| Compound | Space group | Case | Theory | Result |
|---|---|---|---|---|
| BaNi$_{2}$P$_{2}$O$_{8}$ | #148 | 600 K | r²SCAN+U | median speed (heat carriers along the worst direction) 2.0 km/s; median lifetime (heat carriers along the worst direction) 6.0 ps |
| LiB$_{6}$C | #38 | CB electrons | HSE06 with spin–orbit coupling | Seebeck coefficient at 600 K (doping 1e+18 per cm³) -440 μV/K; Seebeck coefficient at 600 K (doping 1e+19 per cm³) -247 μV/K; Seebeck coefficient at 600 K (doping 1e+20 per cm³) -89 μV/K |
| GaPt$_{2}$Ti$_{2}$Sb | #122 | holes in the valence band | HSE06 with spin–orbit coupling | highest power factor over relaxation time (300 K) 13 ×10¹⁰ W/(m K² s); highest power factor over relaxation time (600 K) 25 ×10¹⁰ W/(m K² s); highest power factor over relaxation time (900 K) 31 ×10¹⁰ W/(m K² s) |
| TaCu$_{2}$AgS$_{4}$ | #111 | CB electrons | HSE06 with spin–orbit coupling | Seebeck coefficient at 900 K (doping 1e+18 per cm³) -725 μV/K; Seebeck coefficient at 900 K (doping 1e+19 per cm³) -527 μV/K; Seebeck coefficient at 900 K (doping 1e+20 per cm³) -332 μV/K; Seebeck coefficient at 900 K (doping 1e+21 per cm³) -152 μV/K |
| WIn$_{2}$O$_{4}$ | #164 | O 1s core level, reference: IrO2, in space group 136 | DFT (r2SCAN) | binding energy from the valence band top 529.70 eV; binding energy shift -0.30 eV; initial state part of the shift -1.40 eV; screening part of the shift 1.10 eV |
| Sn$_{2}$Cd$_{2}$Sb$_{3}$P | #5 | - | r²SCAN+rVV10 | mean on site force constant (Cd) 82 N/m; mean on site force constant (Sn) 144 N/m; mean on site force constant (Sb) 126 N/m; mean on site force constant (P) 143 N/m |
| double perovskite NbAlCa$_{2}$O$_{6}$ | - | 300 K | DFT (r2SCAN) | cubic forces at classical thermal displacements percent of harmonic 13; four phonon percent of heat carrying phonons scattering 7; tunnelling percent of conductivity 11 |
| NbYN$_{2}$ | #194 | - | DFT (r2SCAN) | energy above hull 0.0 meV/atom; cohesive energy 6.68 eV/atom; density 7.16 g/cm³ |
| brookite TiO$_{2}$ | #61 | 300 K | DFT (r2SCAN) | median free path (heat carriers) 24 nm; median speed (heat carriers) 4.1 km/s; median lifetime (heat carriers) 3.8 ps |
| YPb$_{2}$SbO$_{6}$ | #15 | 300 K | DFT (r2SCAN) | frequency below which heat is carried in 100 nm grains (50%) 51 cm-1; frequency below which heat is carried in 100 nm grains (90%) 246 cm-1 |
| Cd4OS3 | Pmn21 | - | DFT (r2SCAN) | elastic constant (C44) 15.0 GPa; elastic constant (C55) 15.3 GPa; elastic constant (C66) 15.1 GPa |
| LuKO$_{2}$ | #166 | 300 K | DFT (r2SCAN) | median speed (heat carriers along the best direction) 2.3 km/s; median lifetime (heat carriers along the best direction) 9.6 ps |